Calculated properties

Task: estimate the r2SCAN+rVV10//rev-vdW-DF2 result for cyclo-C(CHCH)CHCHCHCH adsorbed on Ru(0001) (remark: the same calculation in rev-vdW-DF2 missed its lab check).
Answer: energy of formation from CH4(g) and H2(g) 5.85 eV

Task: estimate the HISS result for F on O's site in amorphous InGaZnO4 of low density (5.24 g/cm³) (at an O site originally bonded to Ga at 1.81 Å, Ga at 1.85 Å, Zn at 2.01 Å, Fermi level at the conduction band minimum, against ½F2 and ½O2) (remark: a learned potential made the glass; not checked against measurements; one site in one model; may include the glass's own relaxation; the ion has left its site, so it's more like an interstitial near a neutral vacancy).
Answer: ΔE_f (charge -1) 0.61 eV